First-principles data

According to r2SCAN meta-GGA, Ca26PdS27 (space group I4/mmm) has a total magnetic moment per atom of 0.00 μB/atom.

At the DFT (PBE) level, TiIr (space group Cmcm) shows a total magnetic moment per atom of 0.00 μB/atom.

At the r²SCAN+rVV10 level, NbSe2Cl2 (space group C2/m) shows a total magnetic moment per atom of 0.00 μB/atom.

At the r2SCAN meta-GGA level, LiPd2Bi (space group Fm-3m) shows a total magnetic moment per atom of 0.00 μB/atom.